DFT results

At the PBEsol level, In3As2 (space group R-3m) (remark: without LO-TO splitting) shows a highest Γ-point phonon frequency of 146 cm⁻¹.